- zinc-blende GeSi [F-43m], Ir on Si's site: DFT-HSE06 shortest Ir–Ge separation, defect charge +1 2.41 Å, Ir off-site displacement, q = +1 0.07 Å, shortest Ir–Ge separation, defect charge 0 2.38 Å, Ir off-site displacement, q = 0 0.06 Å, shortest Ir–Ge separation, defect charge -1 2.34 Å, Ir off-site displacement, q = -1 0.27 Å
- tetragonal La2Cu2In [#127], r2SCAN-relaxed structure: LAK ballistic-limit conductance per cross-sectional area, current crossing the (001) plane 0.467 ×10¹⁵ S/m², ballistic-limit conductance per cross-sectional area, current crossing the (100) plane 0.360 ×10¹⁵ S/m², ballistic-limit conductance per cross-sectional area, current crossing the (110) plane 0.349 ×10¹⁵ S/m², ballistic-limit conductance per cross-sectional area, current crossing the (101) plane 0.466 ×10¹⁵ S/m², ballistic-limit conductance per cross-sectional area, current crossing the (111) plane 0.460 ×10¹⁵ S/m²
- amorphous InGaZnO4 of low density (5.24 g/cm³), O atom (bonded to 2 In and 2 Zn; 3.19 Å from the defect) at an O vacancy holding one H (charge -1; as H on metal; the missing O was bonded to 2 In and 2 Zn; nearest metals Zn at 2.1 Å, In at 2.2 Å, In at 2.3 Å, Zn at 2.3 Å and Ga at 3.4 Å): DFT-r2SCAN (remark: such values missed their lab check; a learned potential made the glass; it may ionize in a larger cell; metals trap two of the electrons, and in HSE06 such forms are almost never as stable as charge +1; the sign means little, as η is near 1) nuclear quadrupole coupling constant C_Q of ¹⁷O -1.87 MHz, EFG asymmetry parameter η 0.95
- the gas-phase dissociative electron attachment e⁻ + CH2FO → CH2F + O⁻, parent molecule: fluoromethoxy radical: ωB97M-V//ωB97X-D3(BJ) (remark: not checked against measurements) thermochemical reaction threshold ΔE(0 K) 2.97 eV
- Pt_ad on Pt-terminated I4/mmm Pt2Si(101), unreconstructed surface, lowest-energy termination: DFT-r2SCAN (remark: not checked against measurements; this ideal face wouldn't be stable in equilibrium) jump attempt frequency along [010] in Vineyard's harmonic transition state theory 1.5 THz, imaginary frequency of the transition state for diffusion along [010] (absolute value) 1.2 THz
- reaction Ni(tmeda)Cl* → NiCl* + tmeda* on Ni-terminated δ-Ni2Si(100) (axes b < a < c), tmeda: tetramethylethylenediamine: RPBE//rev-vdW-DF2 (remark: the barrier may be far too high, as the path may not begin at the reactant's lowest pose) activation barrier relative to the adsorbed reactant 0.37 eV
- 4H-SiC [P63mc], N on C's site next to P on C's site, 4H polytype, charge +1, spin 1/2, on the hexagonal site of C and the hexagonal site of C, about C1 symmetry, nucleus: Si with 2 C at 1.85 Å, 1 N at 1.88 Å and 1 P at 2.20 Å, with the most spin: r²SCAN on HSE06 geometries (remark: sensitive to the k-mesh) net spin within the atom's Voronoi cell 0.232 electrons
- hexagonal VSi2 (vanadium disilicide) [#180], freestanding 0.42 nm (0001) film, 2 ML thick: RPBE on rescaled r²SCAN geometries (remark: this method missed its lab check on elements' work functions) Φ 4.19 eV
- La-doped monoclinic Hf0.5Zr0.5O2 (P21/c) with La on 6.25% of cation sites and charge-compensating vacancies on 1.56% of O sites, +1% biaxial strain relative to the polar phase's (001) plane, lowest-energy orientation for this phase, one Hf15Zr15La2O63 SQS cell: HSE06 on r²SCAN+rVV10 geometries (remark: not checked against measurements) HOMO offset relative to the polar Pca2_1 film, with levels aligned at the anions -0.04 eV, conduction band edge relative to that of the polar Pca21 film, with levels aligned at the anions 0.05 eV
- cubic Mo (molybdenum) [#229], under equibiaxial tensile strain in the (100) plane, relaxed along the normal: DFT-r2SCAN energy relative to the unstrained crystal at 0.8% in-plane biaxial strain 3.3 meV per atom, energy relative to the unstrained crystal at 2% in-plane biaxial strain 20.4 meV per atom, energy relative to the unstrained crystal at 4% in-plane biaxial strain 78.4 meV per atom, energy relative to the unstrained crystal at 6% in-plane biaxial strain 167.7 meV per atom, energy relative to the unstrained crystal at 8% in-plane biaxial strain 280.5 meV per atom, energy relative to the unstrained crystal at 8.5% in-plane biaxial strain 312.8 meV per atom
- hexagonal GaN (gallium nitride) [#186], H_i at the (0001) ESF, charge state +1: PBEsol on r²SCAN geometries (remark: not checked against measurements) energy of segregation from the guest's lower-energy side of the polar fault to its preferred site within or next to the fault (negative when bound) 0.018 eV
- one Ta atom on suspended single-layer 1H-WSe2 with a pair of neighbouring V_Se in the upper face, adsorbed from above: r²SCAN+rVV10 (remark: this method missed its lab check) signed height from the midplane of the layer, positive above 1.85 Å
- β-Si3N4 [P63/m], interstitial K, with the pure elements as reservoirs: DFT-HSE06 (remark: a lower state may be missing; not checked against measurements) formation energy with the Fermi level at midgap 1.75 eV, stable charge state q at midgap EF 1 e, E_form at the VBM (q = +1) -1.14 eV
- SiHI2 adsorbed on Si-terminated CoSi2(111) precovered with 4.0 (Cp) per nm², slab area 1.49 × 10⁻¹⁴ cm² per cell: rev-vdW-DF2 (remark: the layer rearranges into a higher form than its reference, and a lower one may exist) net charge of the adsorbed species by Bader analysis -0.25 e, adsorption-induced work function change 0.52 eV, maximum harmonic vibrational wavenumber of the adsorbate 2122 1/cm
- gas-phase dissociative electron attachment e⁻ + TiCp(NMe2)3 → TiCp(NMe2)2 + NMe2⁻: PBE0-D3(BJ)//ωB97X-D3(BJ) (remark: not checked against measurements) thermochemical reaction threshold ΔE(0 K) 2.22 eV
- clean Si(001)-(2×1) with one top-layer Sb neighbour that is not bonded to the reaction site, at the nearest like site, reaction BH3(g) → BH2* + H* (dissociative adsorption) at the two atoms of one dimer (bare Si and bare Si), slab model with a 2.36 nm² lateral cell: r²SCAN+rVV10 (remark: this method missed its lab check on barriers) Ea from the adsorbed state 0.07 eV, transition state energy with respect to the isolated reactants -2.16 eV, activation energy for the back reaction 0.04 eV
- amorphous SiO2 with 4.1 OH per nm², reaction O-[C8H11O2Si]* + HfCp(NMe2)3 → O-Hf(C5H5)(NMe2)2* + [C8H11O2Si]NMe2 (HfCp(NMe2)3 = (cyclopentadienyl)tris(dimethylamido)hafnium) at a full inhibitor layer of trimethoxy(phenyl)silane (bound by SiPh(OMe)3 + H* → SiC8H11O2* + CH4O; 2.1 per nm²), less one molecule per cell,, 1.45 nm² cell, gas at 10 Pa: transition-state theory on ωB97M-V//r²SCAN+rVV10 (remark: not checked against measurements; an unconfirmed saddle; one patch of a glass that a learned potential made; the reference layer relaxed to a lower form; the slab has a lower form; with estimated vibrations) common logarithm of the net per-site reaction rate in s⁻¹ at 150 °C, competition from other reactions ignored -9.2, common logarithm of the net per-site reaction rate in s⁻¹ at 250 °C, competition from other reactions ignored -8.0, common logarithm of the net per-site reaction rate in s⁻¹ at 350 °C, competition from other reactions ignored -7.3
- ion-pair production in the gas phase (e + SFBr → SF⁺ + Br⁻ + e): CCSD(T)//ωB97X-D3(BJ) (remark: not checked against measurements) thermochemical reaction threshold ΔE(0 K) 9.09 eV
- perovskite SrTiO3:La,Sc (2 La_Sr + 2 Sc_Ti per 8 f.u.), one quasi-random cell, stress-free, space group Cc, pseudocubic axes a ≤ b ≤ c, single domain at 0 K and fixed strain: DFT-PBEsol (remark: the same calculation in r2SCAN+rVV10 missed its lab check; the field probably drives it into or near another form; the cell is polar, so this may be a frozen ferroelectric's response; its symmetry isn't settled; omits the quantum motion that keeps real SrTiO3 non-polar) ΔD/(ε0 ΔE) along c between E = ±1 MV/cm 214, change in c-axis polarization on applying 1 MV/cm along c with the stiffer polarity 5.19 μC/cm², volumetric energy density stored at a c-axis bias of 1 MV/cm of the stiffer polarity 2.44 J/cm³, polarization change ΔP from 0 to 1 MV/cm along the softer of the ±c directions 32.53 μC/cm², energy storage density at 1 MV/cm in the softer direction along the c axis 18.69 J/cm³
- gas-phase negative ion formation via e⁻ + AsF2Cl → AsFCl + F⁻: r²SCAN-D4//ωB97X-D3(BJ) (remark: not checked against measurements) thermochemical reaction threshold ΔE(0 K) 1.44 eV
- gaseous NSi2H6, name: disilylaminyl radical: ωB97X-D3(BJ) ZPE correction 1.467 eV
- reaction WH2(cyclo[CCHCHCHCH])(Cp)* → WH2(Cp)* + cyclo[CCHCHCHCH]* on W(110): harmonic transition-state theory on RPBE//rev-vdW-DF2 base-10 logarithm of the forward reaction rate constant in s⁻¹ at 200 °C 3.5, base-10 logarithm of the forward reaction rate constant in s⁻¹ at 300 °C 5.3, base-10 logarithm of the forward reaction rate constant in s⁻¹ at 400 °C 6.5, log10 kb (s⁻¹ per site, unit coverages) at 300 °C 4.0
- a-InGaZnO (In:Ga:Zn = 5:1:3), In atom (with a share of the trapped electrons; neighbours O at 2.07, 2.17, 2.21 and 2.23 Å; nearest metal Zn at 3.04 Å; 1.83 Å from the defect) at an O vacancy holding one H (charge -1; as H on metal; the missing O was bonded to 1 Ga and 2 Zn; nearest metals In at 1.6 Å, In at 1.8 Å, Zn at 1.9 Å, Zn at 3.5 Å and In at 3.6 Å): DFT-r2SCAN (remark: not checked against measurements; a learned potential made the glass; it may ionize in a larger cell; metals trap two of the electrons, and in HSE06 such forms are almost never as stable as charge +1; without the cell's charged background, about 0.2 eV higher per unit of positive charge; with the core hole its sign may differ) In 1s binding energy shift in the initial-state approximation, relative to the In mean in the pristine film 0.07 eV, initial-state ΔBE(In 1s) vs. the same atom without the defect -0.24 eV
- gas-phase reaction PH2Ph → PH2 + Ph: r²SCAN-D4//PBE0-D3(BJ) (remark: not checked against measurements; a structure keeps a stray imaginary mode) BDE at 298 K 316.0 kJ mol⁻¹
- a-InGaZnO (In:Ga:Zn = 3:1:1), O atom (bonded to 2 In, 1 Ga and 1 Zn; 3.10 Å from the defect) at interstitial H (charge -1; as H on metal; nearest metals Zn at 1.7 Å, In at 1.9 Å, Zn at 2.5 Å, Ga at 3.0 Å and In at 3.1 Å): DFT-r2SCAN (remark: such values missed their lab check; a learned potential made the glass; usually not the lowest form at this charge) nuclear quadrupole coupling constant C_Q of ¹⁷O 2.14 MHz, EFG asymmetry parameter η 0.43
- Si vacancy (V_Si) near the interface of a coherent Si0.5Ge0.5 film on Si(001), d = 2.0 Å into Si from interface 1, 4 bonded Si neighbours: HISS (remark: one site in one model; a nearby site is lower; a lower state of another sort isn't counted; the same calculation in HSE06 missed its lab check) trap energy ET − EV for the 0/-2 transition, with respect to the Si0.5Ge0.5 valence band 0.44 eV
- free-standing (111) slab of polar orthorhombic (Pca21) HfO2 with 4 cation layers, polar axis [001], adsorbed species: OH⁻ (positive face) and H⁺ (negative face), 1 each per 45 Å²: PBEsol on r²SCAN+rVV10 geometries (remark: not checked against measurements) surface energy σ (mean of both faces, relative to the crystal and free H2O at 0 K) 1.00 J m-2, E − E_ref (ref.: bulk monoclinic P21/c with isolated H2O at 0 K) 409.9 meV per cation, energy of the uncleaved crystal above the bulk monoclinic phase (space group P21/c) 60.0 meV per cation, E_ads per charge pair put on the faces of the bare film by taking up H2O (negative if favourable) -2.172 eV
- amorphous In-Ga mixed oxide with a molar In-to-Ga ratio of 3:1, O atom (bonded to 4 In at 2.13 to 2.19 Å), defect-free quenched configuration #3: DFT-r2SCAN (remark: such values missed their lab check; a learned potential made the glass) nuclear quadrupole coupling constant C_Q of ¹⁷O -1.44 MHz, EFG asymmetry parameter η 0.83
- As_2O≡Ga• centre near the interface of Al2O3 on Ga-terminated GaAs(001), 0.5 Å into the GaAs from interface 2, the lower cation-terminated (001) face of GaAs against Al2O3, total charge +1, reaction: Ga-H + H on an anion → bare Ga + H2: HISS (remark: one path at one site in one model; not checked against measurements) E_initial w.r.t. isolated dangling bond (q = 0) + H2(g) + hole at the GaAs VB edge -1.71 eV, ΔE of the transition state vs. lone neutral DB, free H2 and one hole at E_VBM(GaAs) -0.69 eV, energy of the final state with respect to the bare neutral dangling bond, a free H2 molecule and a hole at the GaAs valence band maximum -0.95 eV
- PH2(ads) → PH(ads) + H(ads) on Al-terminated θ-phase CuAl2(001): rev-vdW-DF2 (remark: not checked against measurements) ΔE_rxn (species adsorbed separately) -0.42 eV
- zinc-blende indium arsenide, interstitial iron atom: r²SCAN+rVV10 (remark: a lower state may be missing) number of unpaired spins in charge state +2 4, number of unpaired spins in charge state +1 3, on-site magnetic moment of Fe in the +2 charge state, integrated over the PAW sphere 3.24 Bohr magnetons, on-site magnetic moment of Fe in the +1 charge state, integrated over the PAW sphere 2.85 Bohr magnetons
- thermal Rh ALD on Rh(111) with ethylcyclopentadienylrhodium dicarbonyl pulsed first and HCHO second, doses: 10 Pa for 2 s then 100 Pa for 10 s, with 5 s purges: a mean-field microkinetic model on r²SCAN+rVV10//rev-vdW-DF2 (worse than guessing on published processes) (remark: this model missed its lab check; the model has no sink for the precursor's carbon, so any that stays limits growth; the slab's lower magnetic state isn't used; no growth of Rh, with solid C favoured; that may be false, as this functional puts deposition too far uphill) net growth per cycle of rhodium at a deposition temperature of 100 °C 0.026 atoms/nm²